Calculated properties

Calculations on NbFe2Rh3 [P-4m2] with r2SCAN (remark: the magnetic order is undecided) yield a magnetic moment of 0.97 μB per atom.
With r2SCAN, we obtain for intermetallic Mn₂GaBi [P4/nmm] a volume of 20.4 Å³ per atom.
Calculations on the cobalt tin boride Co₂₁Sn₂B₆ [Fm-3m] (double counting: fixed, bands: pbesol, kelvin: 600) with PBEsol+DMFT at 600 K with a fixed double counting yield a magnetic ions' share of the states at the poorer edge of the gap by DMFT, taken as 0 if there is no gap or a wide band sets it of 0.00 %.
Calculations on the thorium copper antimonide ThCu₅Sb₃ [P6₃/mmc] with r2SCAN+rVV10 yield a magnetic moment of 0.00 μB per atom.